Computed values

Calculations on a substitutional H dopant (HC) in diamond (C) with DFT (r2SCAN) yield a distance from the H atom to its nearest neighbour, C (charge 0) of 1.07 Å, a displacement of the H atom from the lattice site (charge 0) of 0.58 Å, a distance from the H atom to its nearest neighbour, C (charge -1) of 1.08 Å and a displacement of the H atom from the lattice site (charge -1) of 0.58 Å.